Calculated properties

Pt4SSe5Te2 in P1, neutral Se-on-Pt antisite (site 4 of 4), 24-atom cell; HISS; average DOS within approximately ±0.4 eV of the Fermi level 0.137 states/eV per atom